DFT results

With PET-MAD-S 1.6+D3(BJ) (machine-learned potential), we obtain for TeBi2 in P-3m1 (at 1 GPa) a volume of 33.9 A^3/atom.
Calculations on Sc3As2Se in P-3m1 with SCAN yield a N(E) within ~0.2 eV of EF of 0.275 states/eV per atom.
Calculations on Rb2K2MgP2 in R-3m (on the lattice of Rb2K2CdP2) with GGA-PBEsol yield a modulus of rigidity (Hill average) of 7.30 GPa, a Hill-averaged Young's modulus of 19.09 GPa, an elastic constant C11 of 28.70 GPa, an elastic constant C12 of 12.12 GPa and an elastic constant C13 of 7.17 GPa.
Calculations on CaGe2P2 in R-3m (-1.6% biaxial strain in the (0001) plane) with r2SCAN meta-GGA yield a length of lattice vector a of 3.759 Å, a c of 24.85 Å, a volumetric mass density of 4.051 g/cm^3, an average distance from each atom to its closest neighbor of 2.556 Å, a min. Ca–1NN distance of 2.896 Å and a distance from Ca to its farthest first-shell neighbor of 2.896 Å.
With vdW-DF, we obtain for Co2S (cobalt sulfide) in Cmcm (at 4 GPa) a N(E) within ~0.2 eV of EF of 0.920 states/eV per atom.
With DFT-LDA, we obtain for Hf2ZrVN4 (hafnium zirconium vanadium nitride) in Pmmm a N(E) within ~0.2 eV of EF of 0.506 states/eV per atom, a spin polarization near EF of 17.46 % and a highest spin moment of any atom of 0.613 μ_B.
Calculations on Cs2TeCl2Br4 in I4/mmm with HLE16 yield a conduction-band effective mass of 1.05 m₀.
Calculations on PtCuGaIn intermetallic in F-43m with vdW-DF2 yield a N(E) within ~0.2 eV of EF of 0.255 states/eV per atom and a Fermi-surface average of vF of 10.13 10⁵ m/s.
Calculations on Al4GaNP4 in Imm2 (-1% uniaxial strain along [001]) with PET-OMat-S (machine-learned potential) yield a volume of 18.6 A^3/atom.
With r2SCAN meta-GGA, we obtain for FeCoNi2 intermetallic in I4/mmm (+2.4% biaxial strain in the (001) plane) a N(E) within ~0.2 eV of EF of 0.617 states/eV per atom, a Fermi-surface average of vF of 4.056 10⁵ m/s, a spin polarization near EF of -55.24 %, a highest spin moment of any atom of 3.019 μ_B, a strain energy of 11.12 meV/atom and a mean biaxial stress (tension positive) of 6.358 GPa.
Calculations on C6H12Se2 in P-1 with r²SCAN+D3(BJ) yield a volume of 10.3 A^3/atom.
Calculations on ZrGeO4 in I41/a (-1% biaxial strain in the (001) plane) with HSE06 hybrid DFT yield a conduction-band effective mass of 0.99 m₀.